r²SCAN+rVV10 run on methylated amorphous SiO2 as a model for SiOCH, with 2.8 Si–CH3 nm⁻² and 1.4 OH nm⁻², reaction tBuCOOH → O2CtBu* + H* (by O-H scission, opening one of the surface's Si-O bonds; tBuCOOH = pivalic acid), A = 1.45 nm² per cell (remark: this method missed its lab check on barriers; one patch of a glass that a learned potential made; the slab may have a lower form) finished: transition-state energy relative to the adsorbed state = 1.15 eV, transition-state energy relative to the separated reactants = 0.25 eV
HSE06-D3(BJ)//r²SCAN+rVV10 run on Si0.5Ge0.5(001)-(2×1):H, with the reaction site excluded from the H coverage, reaction SiHCl3(g) → SiHCl2* + Cl* (dissociative adsorption) at the two atoms of one dimer (bare Si and bare Si), A = 2.46 nm² per surface cell (remark: r2SCAN+rVV10 missed its lab check on barriers; one random arrangement of the alloy) finished: forward reaction barrier from the adsorbed state = 0.25 eV, transition-state energy relative to the separated reactants = -0.34 eV, reverse barrier = 2.30 eV, overall energy barrier (largest rise from any state to a later one) = 0.25 eV
r²SCAN+rVV10 run on amorphous HfO2 with 6.7 OH per nm², carrying the product of O-H* + RuO4 → O-RuO3(OH)*, reaction RuO3(OH)* + H2 → (RuO3(OH)·H2)* (with its H-H bond parted), A = 1.19 nm² per cell (remark: not checked against measurements; one patch of a glass that a learned potential made) finished: transition-state energy relative to the adsorbed state = 0.25 eV, transition-state energy relative to the separated reactants = 0.12 eV, final-state energy with products adsorbed, relative to reactants at infinite separation = -3.49 eV
RPBE//r²SCAN+rVV10 run on (0001) surface of β-Si3N4 covered by 6.0 NH2 and 6.0 NH per nm², reaction N-H* + WCl5 → N-WCl4* + HCl (first ligand exchange), A = 1.50 nm² per surface cell (remark: r2SCAN+rVV10 missed its lab check on barriers; a lower path may exist) finished: activation energy referenced to an intermediate = 0.52 eV, transition-state energy relative to the separated reactants = 0.62 eV, reverse barrier relative to an intermediate state = 0.28 eV
HSE06-D3(BJ)//r²SCAN+rVV10 with a ωB97M-V cluster correction run on H/Si(110) at a coverage of one H on every top-layer Si atom, etch step (*Si)(*SiH)SiF2 + HF(g) → (*SiH)SiF3 + *SiH (HF breaking the Si-Si back bond; once the site has reacted with 1 HF), simulation cell of 1.25 nm² (remark: r2SCAN+rVV10 missed its lab check on barriers; a higher saddle may lie on the way) finished: ΔE‡ relative to the adsorbed reactants = 1.43 eV, transition-state energy relative to the separated reactants = 1.19 eV, reverse barrier = 3.22 eV
HSE06-D3(BJ)//r²SCAN+rVV10 run on amorphous MoO3 with 4.1 OH per nm² (a model of molybdenum's native oxide), reaction C6H6N* + H2O → aniline + OH* at a full inhibitor layer of aniline (bound by aniline + OH* → C6H6N* + H2O; 2.7 per nm²), 1.46 nm² cell (remark: r2SCAN+rVV10 missed its lab check on layers' densities and losses; from a constrained structure, not a true saddle; one patch of a glass that a learned potential made) finished: transition-state energy relative to the adsorbed state = 0.58 eV, transition-state energy relative to the separated reactants = 0.54 eV
optB88-vdW//r²SCAN+rVV10 run on pristine (100) surface of TiN, reaction Ru(EtCp)2 → C14H17Ru* + H* (by C-H scission, on the surface's metal atoms; Ru(EtCp)2 = bis(ethylcyclopentadienyl)ruthenium) at a full inhibitor layer of 1,3-dimethylimidazol-2-ylidene (bound by IMe → C5H7N2* + ½ H2; 3.4 per nm²), A = 1.78 nm² per cell (remark: not checked against measurements; its electronic state is in doubt) finished: transition-state energy relative to the adsorbed state = 2.14 eV
RPBE//r²SCAN+rVV10 run on H/Si(001)-(2×1), reaction H* + H* → H2(g) (recombinative desorption) at the two atoms of one dimer (Si-H and C-H), A = 2.36 nm² per surface cell (remark: r2SCAN+rVV10 missed its lab check on barriers) finished: E_act = 2.93 eV, backward barrier from the adsorbed products = 0.93 eV
ωB97M-V//r²SCAN+rVV10 run on bare GaAs(110) surface, reaction AsH3(g) → AsH2* + H* (dissociative adsorption; AsH2 goes to the Ga atom and H to the As atom) at two top atoms that surface each other across a trough (bare Ga and bare As), A = 1.35 nm² per surface cell (remark: r2SCAN+rVV10 missed its lab check on barriers) finished: forward reaction barrier from the adsorbed state = 0.74 eV, transition-state energy relative to the separated reactants = 0.07 eV, reverse barrier = 0.49 eV
rev-vdW-DF2//r²SCAN+rVV10 run on hydroxylated wurtzite ZnO(0001), OH_br density = 5.6 nm⁻² (br = bridging), reaction O-ZnEt* + O3 → O-Zn(OOOEt)* (oxidant's insertion; following O-H* + ZnEt2 → O-ZnEt* + C2H6; the grafted Zn is bonded to one O and one OH of the surface), A = 1.08 nm² per surface cell (remark: not checked against measurements; an electron probably moves on adsorption; its electronic state is in doubt; one determinant describes ozone poorly; the polar slab has an unscreened field; the surface has already gained unpaired spins) finished: forward reaction barrier from the adsorbed state = 0.40 eV
r²SCAN+rVV10 run on Ru(0001) with its terrace covered by 4.0 F per nm², etch step *RuO3 + *F → RuO3F(g) (the Ru is an adatom, and takes F from the terrace), surface area of 1.01 nm² per cell (remark: not checked against measurements; a higher saddle may lie on the way; a lower path may exist; other bonds change too; the path was followed in a higher electronic state) finished: E_act = 0.52 eV, backward barrier from the adsorbed product state = 0.25 eV
RPBE//r²SCAN+rVV10 run on otherwise H-saturated Ge(001)(2×1), reaction Ga(CH3)2* + H* → GaCH3* + CH4(g) (elimination from an adsorbed fragment; the group's CH3 leaves with the other site's H) at neighbouring atoms of two dimers in one row (Ge-Ga(CH3)2 and Ge-H), A = 2.56 nm² per surface cell (remark: not checked against measurements) finished: E_act = 1.64 eV, backward barrier from the adsorbed products = 1.62 eV
HSE06-D3(BJ)//r²SCAN+rVV10 run on fluorinated monoclinic ZrO2(-111), with 18.0 F per nm², etch step *ZrF4 + *O + HF(g) + H2O(g) → *ZrF4-F + *O-H + H2O(g) (HF splitting its H-F bond over ZrF4 and O, with H2O as the proton's relay), at a site with one Zr that starts bonded to O at 1.97, O at 1.99, O at 2.24, F at 2.02, F at 2.07, F at 2.16 and F at 2.36 Å, 1.33 nm² cell (remark: not checked against measurements; a barrierless path may exist; a better way to the gas may need less; a higher saddle may lie on the way; no saddle was found; the surface is metastable, as it has a lower form) finished: activation barrier with respect to the path's initial configuration = 2.31 eV
r²SCAN+rVV10 run on amorphous phase of HfAl2O5, reaction Al-O + NH3 → Al-NH2 + H-O of one molecule with one Al-O bond, attack at the Al of one AlO5 unit, 1.82 Å bond taken as typical, leaving O shared by 3 Al at 98° and 132° to this bond (remark: barely checked against measurements; a learned potential made the glass; other bonds change too; probably about 0.2 eV too low, to judge by coupled cluster on molecules; the search is unsure in glasses with a metal; includes the molecule's move from another atom, where it may react more easily; the attacked bond doesn't fully break) finished: ΔE‡ relative to the molecule's lowest minimum beside the bond = 1.55 eV
HSE06-D3(BJ)//r²SCAN+rVV10 run on fluorinated α-Al2O3(0001), with 10.2 F per nm², ligand transfer F* + Hhfac → hfac* + HF, which hands hfac to a top Al atom (originally bonded to 2 O and 2 F), 1.37 nm² cell (remark: r2SCAN+rVV10 missed its lab check on barriers; the starting site has a lower form) finished: intrinsic barrier from the adsorbed state = 0.77 eV, transition-state energy relative to the separated reactants = -0.37 eV, backward barrier from the adsorbed product state = 0.29 eV, highest overall barrier between any state and a later state, with the desorption step counted = 0.77 eV
RPBE//r²SCAN+rVV10 run on clean molybdenum (110) surface, reaction iPrOH → C3H7O* + H* (by C-H scission; iPrOH = isopropanol), A = 1.12 nm² per cell (remark: r2SCAN+rVV10 missed its lab check on barriers) finished: transition-state energy relative to the adsorbed state = 0.94 eV, transition-state energy relative to the separated reactants = 0.81 eV